We ran HSE06 ΔSCF on r2SCAN+rVV10 geometries on a C atom (in C8H23HfN4; bonded to 3 H and N; C-N 1.45 Å; one of 2 alike) of the adsorbed product of the step O-Hf(NEtMe)3* + Me2NNH2 → O-Hf(NEtMe)2(NHNMe2)* + HNEtMe (earlier: Hf(NEtMe)4 binds at O-H and loses NEtMe as HNEtMe) on silanol-terminated SiO₂ (α-cristobalite, (101) face) with 4.9 single ≡Si–OH sites per nm² (coverage 0.61 per nm²) (remark: its lab check passed, but had no case like this; the product may have lower forms) and found that its carbon 1s ionisation energy referred to the adsorbate-free surface's vacuum level after calibration against a single measured line is 290.66 eV.